According to DFT (r2SCAN), NiCu14Si in Amm2, No. 38 has a mean Bader basin volume (Ni) of 11.4 Å³, a mean Bader basin volume (Cu) of 11.3 Å³ and a mean Bader basin volume (Si) of 12.8 Å³. According to DFT (r2SCAN), Gd3GaO in Pm-3m has a mean Bader basin volume (Gd) of 20.4 Å³, a mean Bader basin volume (Ga) of 34.8 Å³ and a mean Bader basin volume (O) of 11.5 Å³. According to DFT (r2SCAN), Cr2S3 in P-3 has a mean Bader basin volume (Cr) of 9.5 Å³ and a mean Bader basin volume (S) of 22.5 Å³. At the DFT (r2SCAN) level, magnesium pyrovanadate in C2/c, No. 15 shows a mean Bader basin volume (Mg) of 5.1 Å³, a mean Bader basin volume (V) of 7.4 Å³ and a mean Bader basin volume (O) of 17.4 Å³. At the r²SCAN+rVV10 level, Ba12Pt5In in C2/m, No. 12 shows a mean Bader basin volume (Ba) of 46.3 Å³, a mean Bader basin volume (Pt) of 43.8 Å³ and a mean Bader basin volume (In) of 64.3 Å³. At the DFT (r2SCAN) level, Ca5Au2Sb in I4/mcm, No. 140 shows a mean Bader basin volume (Ca) of 17.1 Å³, a mean Bader basin volume (Au) of 43.2 Å³ and a mean Bader basin volume (Sb) of 59.2 Å³. According to DFT (r2SCAN), Ni5Al6 in Immm, No. 71 has a mean Bader basin volume (Ni) of 19.5 Å³ and a mean Bader basin volume (Al) of 6.7 Å³. According to DFT (r2SCAN), Y3CoIn in P-1 has a mean Bader basin volume (Y) of 20.0 Å³, a mean Bader basin volume (Co) of 29.5 Å³ and a mean Bader basin volume (In) of 40.8 Å³.